Calculated properties

Calculations on a normal Si–N bond at the polar-face nitrided SiO2/4H-SiC interfaces (0.3 Å into the amorphous SiO2 from interface 1, the Si face, (0001), of 4H-SiC against nitrided SiO2, total charge 0, reaction: Si-N + HF → Si-F + H-N) with HISS + transition-state theory with a kT/h prefactor (remark: one path at one site in one model; an end point may not be fully relaxed; more than one step, with one saddle converged; not checked against measurements) yield a log10 k_−1 (k_−1 in s⁻¹, reverse step, ZPE-corrected) at 125 °C of 0.5 and a log10 k_−1 (k_−1 in s⁻¹, reverse step, ZPE-corrected) at 400 °C of 5.8.